Computed values

Crystal	Space group	Theory	Result
Ba2Ni2In3	C2/m	r2SCAN	hyperbolic window width 0.00 eV; average interband contribution to Im(ε) in the 800–2500 nm range 29
Gd4Sb3	I-43d	r2SCAN+rVV10	calculated full band gap of the gapped spin channel 1.24 eV
orthorhombic NaAg3O2	#72	r2SCAN	energy separation between the two highest valence bands 0.03 eV
monoclinic Li3MnSbO6	#5	r2SCAN+U shifted to the HSE06 gap	direct absorption onset at α = 1 μm⁻¹ 4.35 eV; calculated absorption onset energy minus bandgap 0.16 eV; direct absorption onset at α = 10 μm⁻¹ 4.44 eV; absorption coefficient at 589 nm from direct transitions 0.00 per μm; ideal solar cell efficiency for a 0.5 μm thick absorber with direct absorption only 0.0 %